Compound	Symmetry	Theory	Elastic shear modulus [GPa]	Young's modulus E [GPa]	Negative ratio of transverse to axial strain	Mass per unit volume [g/cm³]	Bulk modulus −V(∂P/∂V) [GPa]	Universal anisotropy index A^U
C10H12CoNO7P	P-1	r2SCAN+rVV10	13.8	35.5	0.29	2.04	21.4	2.9
Fe3Co3Ge2	Pmmm	DFT-r2SCAN	96.7	249	0.29	8.75	193	0.75
ordered Zr0.5Ti0.5Se2	P2/m, #10	r2SCAN+rVV10	25.1	61.2	0.22	5.28	30.5	2.9
Ba5OS4	I4, #79	r2SCAN+rVV10	25.9	65.3	0.26	4.53	45.4	0.65
intermetallic Zr2Nb3Fe	R-3m, #166	DFT-r2SCAN	48.3	130	0.35	7.59	141	0.29
Ti8Au2C3N3	P-3m1	DFT-r2SCAN	118	301	0.27	7.59	217	0.29
bismuth gallium chloride Bi5Ga3Cl12	R-3c, #167	r2SCAN+rVV10	5.5	15.1	0.37	4.67	19.9	1.7
Ti2CrIr2AuAl2	P-4m2, #115	DFT-r2SCAN	74.9	199	0.33	11.2	190	1.4